DFT results

| Formula | Symmetry | Case | Method | Remark | Result |
|---|---|---|---|---|---|
| GeSi5 | C2/m, no. 12 | +2.4% biaxial strain in the (100) plane | PET-OMat-S (machine-learned potential) | - | strain energy per atom 11.75 meV/atom; ⟨σ∥⟩ (tension positive) 3.701 GPa |
| YSc4GaN6 | Cm, no. 8 | +1% biaxial strain in the (100) plane, other dimensions held | PET-OMat-S (machine-learned potential) | - | strain energy per atom 3.167 meV/atom; ⟨σ∥⟩ (tension positive) 4.203 GPa |
| TaNbSe8 | P422, no. 89 | -2.25% biaxial strain in the (001) plane, other dimensions held | PET-OMAD-S (machine-learned potential) | - | strain energy per atom 9.824 meV/atom; ⟨σ∥⟩ (tension positive) -3.396 GPa |
| Pt3Ge2 | Cmcm, no. 63 | -2.4% uniaxial strain along [010] | SevenNet-0 (machine-learned potential) | - | strain energy per atom 3.198 meV/atom; uniaxial stress σ (positive in tension) -2.564 GPa |
| Al2GeSiO7 | Cm, no. 8 | -2.25% biaxial strain in the (001) plane | rigid-ion Morse (force field) | - | strain energy per atom 12.29 meV/atom; ⟨σ∥⟩ (tension positive) -8.807 GPa |
| tetragonal PbVO3 | - | +2.25% biaxial strain in the (001) plane | CHGNet 0.3.0 (machine-learned potential) | doubtful: it relaxed to a cell whose proportions differ from the given one's by over 8% | strain energy per atom 5.863 meV/atom; ⟨σ∥⟩ (tension positive) 2.800 GPa |
| HfZrO4 | P-4m2 | +3.6% uniaxial strain along [001] | DFT (PBEsol) | - | strain energy per atom 11.54 meV/atom; uniaxial stress σ (positive in tension) 9.191 GPa |
| Mg2GeSiO6 | R3, no. 146 | +3% shear strain between [11-20] and [0001] | MACE-MPA-0 (machine-learned potential) | - | strain energy per atom 2.303 meV/atom; σ_shear 2.579 GPa |
| SiO2 | C2, no. 5 | +2% biaxial strain in the (001) plane | Tersoff (force field) | - | strain energy per atom 4.506 meV/atom; ⟨σ∥⟩ (tension positive) 1.955 GPa |
| LaTaO4 | I-4m2, no. 119 | -0.5% uniaxial strain along [110] | DFT (PBEsol) | - | strain energy per atom 0.138 meV/atom; uniaxial stress σ (positive in tension) -0.485 GPa |
| Sc2ZrAs2Se2 | Pmmm, no. 47 | +1% biaxial strain in the (001) plane | PET-OMAD-S (machine-learned potential) | - | strain energy per atom 2.945 meV/atom; ⟨σ∥⟩ (tension positive) 2.127 GPa |
| AlGaV2Se8 | C2 | +0.75% biaxial strain in the (001) plane | DFT (PBE) | doubtful: it includes the strain energy of another functional's geometry | strain energy per atom -3.285 meV/atom |
| ScGaN2 | P4/mmm | +0.8% uniaxial strain along [110] | optB88-vdW | - | strain energy per atom 0.540 meV/atom; uniaxial stress σ (positive in tension) 2.162 GPa |
| PbO | - | atomically thin sheet, +0.5% biaxial strain in its plane | DFT (PBE) | - | strain energy per atom 0.244 meV/atom; average in-plane stress σ2D (+ tensile, − compressive) 0.262 N/m |
| Cd2SSe | P3m1, no. 156 | -4.5% biaxial strain in the (0001) plane, other dimensions held | Stillinger-Weber (force field) | - | strain energy per atom 50.00 meV/atom; ⟨σ∥⟩ (tension positive) -7.245 GPa |
| Pb9TiO11 | P4, no. 75 | -0.75% biaxial strain in the (001) plane | PET-OMat-S+D3(BJ) (machine-learned potential) | - | strain energy per atom 0.422 meV/atom; ⟨σ∥⟩ (tension positive) -0.614 GPa |
| ScInN2 | R-3m | +1.5% biaxial strain in the (0001) plane, other dimensions held | PET-OMat-S+D3(BJ) (machine-learned potential) | - | strain energy per atom 7.326 meV/atom; ⟨σ∥⟩ (tension positive) 6.453 GPa |
| NiAs-type PtSn | - | -1% uniaxial strain along [1-100] | MACE-MPA-0 (machine-learned potential) | - | strain energy per atom 0.504 meV/atom; uniaxial stress σ (positive in tension) -0.771 GPa |
| Ti4C3N | R-3m, no. 166 | -1% biaxial strain in the (0001) plane | GFN1-xTB (tight binding) | - | strain energy per atom 2.813 meV/atom; ⟨σ∥⟩ (tension positive) -4.942 GPa |
| SrY2CoO5 | Immm, no. 71 | +2.4% biaxial strain in the (001) plane, other dimensions held | PET-OMat-S (machine-learned potential) | - | strain energy per atom 12.58 meV/atom; ⟨σ∥⟩ (tension positive) 6.010 GPa |
| Ge2SbAlSe5 | P3m1, no. 156 | -1.6% biaxial strain in the (0001) plane | rev-vdW-DF2 | - | strain energy per atom 4.268 meV/atom; ⟨σ∥⟩ (tension positive) -1.831 GPa |
| Ga2TeSe | P-6m2, no. 187 | -2.4% biaxial strain in the (0001) plane | PBE+D3(BJ) | - | strain energy per atom 9.718 meV/atom; ⟨σ∥⟩ (tension positive) -2.483 GPa |
| NiCuAl2 | P4/mmm, no. 123 | -1% biaxial strain in the (100) plane | MACE-MPA-0 (machine-learned potential) | - | strain energy per atom 0.867 meV/atom; ⟨σ∥⟩ (tension positive) -1.067 GPa |
| β-Si3N4 | P63/m, no. 176 | +6.75% shear strain between [0001] and [11-20] | PET-OMAD-S (machine-learned potential) | - | strain energy per atom 13.62 meV/atom; σ_shear 6.340 GPa |
| SrGa2 | P6/mmm, no. 191 | -3% uniaxial strain along [1-100] | optB88-vdW | doubtful | strain energy per atom 8.196 meV/atom |
| KCuH3 | I4/mcm, no. 140 | +2.4% uniaxial strain along [110], other dimensions held | r2SCAN meta-GGA | doubtful: the cells may differ in a second way, such as a distortion that only some of them made, so their differences needn't come from the stated change | strain energy per atom -0.320 meV/atom; uniaxial stress σ (positive in tension) 0.481 GPa |
| CdHgS2 | Pmm2, no. 25 | -3% biaxial strain in the (100) plane, other dimensions held | Stillinger-Weber (force field) | - | strain energy per atom 22.39 meV/atom; ⟨σ∥⟩ (tension positive) -5.055 GPa |
| Cs2SnGeBr3Cl3 | Pmmm, no. 47 | -1.5% biaxial strain in the (001) plane | DFT (PBEsol) | doubtful | strain energy per atom 3.515 meV/atom |
| alpha-Al2O3 | R-3c | -3.6% biaxial strain in the (0001) plane | MACE-MPA-0 (machine-learned potential) | - | strain energy per atom 42.00 meV/atom; ⟨σ∥⟩ (tension positive) -22.72 GPa |
| Cr3Fe3Ni2C2 | P-4m2 | +1.6% uniaxial strain along [110] | PET-OMat-S (machine-learned potential) | - | strain energy per atom 1.687 meV/atom; uniaxial stress σ (positive in tension) 3.093 GPa |
| cubic Hf3N4 | I-43d, no. 220 | +2% biaxial strain in the (111) plane, other dimensions held | PET-MAD-S 1.6 (machine-learned potential) | - | strain energy per atom 11.49 meV/atom; ⟨σ∥⟩ (tension positive) 7.727 GPa |
| LaYAl2O6 | I-42m, no. 121 | -3.6% biaxial strain in the (001) plane | MACE-MPA-0 (machine-learned potential) | - | strain energy per atom 31.49 meV/atom; ⟨σ∥⟩ (tension positive) -13.85 GPa |